DFT results

When cubic Laves phase LuAl2 is calculated with RPBE (remark: not checked against measurements), the ρ₀λ product (constant mean free path approximation) is 14.0 ×10⁻¹⁶ Ω m². When TiPt8 in I4/mmm is calculated with LAK (remark: not checked against measurements), the ρ₀λ product along a (constant mean free path approximation) is 7.93 ×10⁻¹⁶ Ω m², the ρλ along the c axis at constant λ is 7.04 ×10⁻¹⁶ Ω m² and the product of bulk resistivity and electron mean free path, averaged over current directions, with constant mean free path is 7.61 ×10⁻¹⁶ Ω m². We ran r2SCAN+SOC on orthorhombic NiNbGe in Pnma, no. 62 (r²SCAN geometry, b < a < c setting) and found that its ρ₀λ product along a (constant mean free path approximation) is 13.6 ×10⁻¹⁶ Ω m², its resistivity–mean free path product for transport along b, constant-λ approximation is 29.7 ×10⁻¹⁶ Ω m², its ρλ along the c axis at constant λ is 21.3 ×10⁻¹⁶ Ω m² and its resistivity scaling figure of merit ρλ (constant-λ approximation, from orientation-averaged σ) is 19.5 ×10⁻¹⁶ Ω m². We ran LAK on tetragonal Zr3Te in I-4, no. 82 (DFT-r2SCAN optimised crystal structure) and found that its ρ₀λ product along a (constant mean free path approximation) is 39.4 ×10⁻¹⁶ Ω m², its ρλ along the c axis at constant λ is 59.2 ×10⁻¹⁶ Ω m² and its resistivity scaling figure of merit ρλ (constant-λ approximation, from orientation-averaged σ) is 44.3 ×10⁻¹⁶ Ω m². When NaTl in P63/mmc (r2SCAN structure) is calculated with LAK, the ρ₀λ product along a (constant mean free path approximation) is 41.2 ×10⁻¹⁶ Ω m², the ρλ along the c axis at constant λ is 260 ×10⁻¹⁶ Ω m² and the resistivity scaling figure of merit ρλ (constant-λ approximation, from orientation-averaged σ) is 57.2 ×10⁻¹⁶ Ω m². When cubic CuPt7 in Fm-3m, no. 225 (DFT-r2SCAN optimised crystal structure) is calculated with r²SCAN, the ρ₀λ product (constant mean free path approximation) is 5.04 ×10⁻¹⁶ Ω m². We ran r2SCAN+SOC on Heusler InCu2Sc (DFT-r2SCAN optimised crystal structure) and found that its ρ₀λ product (constant mean free path approximation) is 13.6 ×10⁻¹⁶ Ω m². When tetragonal Pd2YSi2 in I4/mmm, no. 139 is calculated with TASK (remark: not checked against measurements), the ρ₀λ product along a (constant mean free path approximation) is 15.0 ×10⁻¹⁶ Ω m², the ρλ along the c axis at constant λ is 7.60 ×10⁻¹⁶ Ω m² and the product of bulk resistivity and electron mean free path, averaged over current directions, with constant mean free path is 11.3 ×10⁻¹⁶ Ω m². When orthorhombic Ga8Ir3Lu3 in Immm, no. 71 (structure optimized with r2SCAN, axes chosen so that c > b > a) is calculated with r²SCAN, the ρ₀λ product along a (constant mean free path approximation) is 16.7 ×10⁻¹⁶ Ω m², the resistivity–mean free path product for transport along b, constant-λ approximation is 19.7 ×10⁻¹⁶ Ω m², the ρλ along the c axis at constant λ is 33.8 ×10⁻¹⁶ Ω m² and the resistivity scaling figure of merit ρλ (constant-λ approximation, from orientation-averaged σ) is 21.4 ×10⁻¹⁶ Ω m². When rhombohedral Mo3Se4 in R-3, no. 148 (DFT-r2SCAN optimised crystal structure) is calculated with r2SCAN+SOC, the ρ₀λ product along a (constant mean free path approximation) is 82.9 ×10⁻¹⁶ Ω m², the ρλ along the c axis at constant λ is 121 ×10⁻¹⁶ Ω m² and the resistivity scaling figure of merit ρλ (constant-λ approximation, from orientation-averaged σ) is 92.5 ×10⁻¹⁶ Ω m². We ran HSE on orthorhombic Sn2Nb in Fddd, no. 70 (structure optimized with r2SCAN, axes chosen so that c > b > a) and found that its ρ₀λ product along a (constant mean free path approximation) is 21.7 ×10⁻¹⁶ Ω m², its resistivity–mean free path product for transport along b, constant-λ approximation is 17.2 ×10⁻¹⁶ Ω m², its ρλ along the c axis at constant λ is 27.8 ×10⁻¹⁶ Ω m² and its resistivity scaling figure of merit ρλ (constant-λ approximation, from orientation-averaged σ) is 21.4 ×10⁻¹⁶ Ω m². We ran HSE on titanium tin carbide MAX phase (DFT-r2SCAN optimised crystal structure) and found that its ρ₀λ product along a (constant mean free path approximation) is 10.4 ×10⁻¹⁶ Ω m², its ρλ along the c axis at constant λ is 27.5 ×10⁻¹⁶ Ω m² and its resistivity scaling figure of merit ρλ (constant-λ approximation, from orientation-averaged σ) is 13.1 ×10⁻¹⁶ Ω m². When CsCl-type PdSc (DFT-r2SCAN optimised crystal structure) is calculated with HSE, the ρ₀λ product (constant mean free path approximation) is 7.82 ×10⁻¹⁶ Ω m². We ran r²SCAN on hexagonal Ni2SrGe in P63/mmc, no. 194 (remark: not checked against measurements) and found that its ρ₀λ product along a (constant mean free path approximation) is 7.45 ×10⁻¹⁶ Ω m², its ρλ along the c axis at constant λ is 94.0 ×10⁻¹⁶ Ω m² and its product of bulk resistivity and electron mean free path, averaged over current directions, with constant mean free path is 10.8 ×10⁻¹⁶ Ω m². When rock-salt yttrium monosulfide (DFT-r2SCAN optimised crystal structure) is calculated with r2SCAN+SOC, the ρ₀λ product (constant mean free path approximation) is 10.0 ×10⁻¹⁶ Ω m². When Sr3Hg2 in P4/mbm (r2SCAN structure) is calculated with HSE (remark: a lower, magnetic state may exist), the ρ₀λ product along a (constant mean free path approximation) is 26.4 ×10⁻¹⁶ Ω m², the ρλ along the c axis at constant λ is 17.5 ×10⁻¹⁶ Ω m² and the resistivity scaling figure of merit ρλ (constant-λ approximation, from orientation-averaged σ) is 22.6 ×10⁻¹⁶ Ω m². We ran r²SCAN on monoclinic Au2Ni4Si7 in C2/m, no. 12 (structure optimized with r2SCAN, axes chosen so that a > c > b) and found that its resistivity scaling figure of merit ρλ (constant-λ approximation, from orientation-averaged σ) is 24.7 ×10⁻¹⁶ Ω m². When La2MgCu2 in P4/mbm (r2SCAN structure) is calculated with HSE, the ρ₀λ product along a (constant mean free path approximation) is 16.4 ×10⁻¹⁶ Ω m², the ρλ along the c axis at constant λ is 16.6 ×10⁻¹⁶ Ω m² and the resistivity scaling figure of merit ρλ (constant-λ approximation, from orientation-averaged σ) is 16.5 ×10⁻¹⁶ Ω m². We ran HSE on MgZn2-type Ag2K (DFT-r2SCAN optimised crystal structure) and found that its ρ₀λ product along a (constant mean free path approximation) is 19.6 ×10⁻¹⁶ Ω m², its ρλ along the c axis at constant λ is 21.7 ×10⁻¹⁶ Ω m² and its resistivity scaling figure of merit ρλ (constant-λ approximation, from orientation-averaged σ) is 20.3 ×10⁻¹⁶ Ω m². We ran HSE on hexagonal ReNbSi in P-62m, no. 189 (DFT-r2SCAN optimised crystal structure) and found that its ρ₀λ product along a (constant mean free path approximation) is 31.8 ×10⁻¹⁶ Ω m², its ρλ along the c axis at constant λ is 11.0 ×10⁻¹⁶ Ω m² and its resistivity scaling figure of merit ρλ (constant-λ approximation, from orientation-averaged σ) is 19.5 ×10⁻¹⁶ Ω m². When hexagonal AlPdY (DFT-r2SCAN optimised crystal structure) is calculated with HSE, the ρ₀λ product along a (constant mean free path approximation) is 18.4 ×10⁻¹⁶ Ω m², the ρλ along the c axis at constant λ is 8.08 ×10⁻¹⁶ Ω m² and the resistivity scaling figure of merit ρλ (constant-λ approximation, from orientation-averaged σ) is 12.9 ×10⁻¹⁶ Ω m². When orthorhombic RhNb in Pmma, no. 51 is calculated with RPBE (remark: not checked against measurements; the lattice has imaginary phonons at 295 K in one or more functionals), the ρ₀λ product along a (constant mean free path approximation) is 11.6 ×10⁻¹⁶ Ω m², the resistivity–mean free path product for transport along b, constant-λ approximation is 6.71 ×10⁻¹⁶ Ω m², the ρλ along the c axis at constant λ is 7.71 ×10⁻¹⁶ Ω m² and the product of bulk resistivity and electron mean free path, averaged over current directions, with constant mean free path is 8.23 ×10⁻¹⁶ Ω m². We ran LAK on hexagonal RuZrSi in P-62m, no. 189 (DFT-r2SCAN optimised crystal structure) and found that its ρ₀λ product along a (constant mean free path approximation) is 43.5 ×10⁻¹⁶ Ω m², its ρλ along the c axis at constant λ is 6.57 ×10⁻¹⁶ Ω m² and its resistivity scaling figure of merit ρλ (constant-λ approximation, from orientation-averaged σ) is 15.1 ×10⁻¹⁶ Ω m². We ran LAK on LaPdHg in P-62m (r2SCAN structure) and found that its ρ₀λ product along a (constant mean free path approximation) is 23.7 ×10⁻¹⁶ Ω m², its ρλ along the c axis at constant λ is 11.9 ×10⁻¹⁶ Ω m² and its resistivity scaling figure of merit ρλ (constant-λ approximation, from orientation-averaged σ) is 17.8 ×10⁻¹⁶ Ω m².